Simulation summary

* VTa5C6 (No. 12), (100) surface plane, t_film = 13.2 Å: PBE electronic DOS in a window of about ±0.2 eV centered on the Fermi energy 0.300 states/eV per atom
* HfCu2P2 (No. 164), (0001) surface plane, t_film = 6.1 Å: PET-OMAD-S (machine-learned potential) surface formation energy 0.82 J m-2